Cu4AgF7 (space group No. 44) by r2SCAN shifted to the HSE06 gap => computed absorption onset relative to the band gap 0.10 eV, direct absorption edge (α = 10 μm⁻¹) 1.59 eV, ideal solar cell efficiency η (thickness L = 0.5 μm, direct absorption) 28.0 %